[r2SCAN] apatite-type Sr5CuV3O13 [P63/m]: mass per unit volume = 4.36 g/cc, decomposition energy (negative if stable) = -11 meV/atom, cohesive energy = 5.84 eV/atom
[r2SCAN] Sr2Bi3FeO12 [P-31m]: min(E_non-FM) − E_FM = -2 meV per magnetic atom
[HSE06] Rb3SiH3S2 [I4cm]: calculated E_g^dir = 4.21 eV, calculated E_g (with SOC) = 4.09 eV, mass per unit volume = 2.49 g/cc, decomposition energy (negative if stable) = 35 meV/atom
[r²SCAN+rVV10] HfTi3O8 [C222]: modulus of elasticity in shear = 54 GPa, modulus of elasticity = 150 GPa